Simulation summary

Task: estimate the MGGAC result for a molybdenum substitutional on tantalum (Mo_Ta) in Y2TaNbO8 (Cm, no. 8) (1-in-4 replacement).
Answer: total spin magnetic moment of the cell 1.038 μ_B and largest atomic spin magnetic moment 0.819 μ_B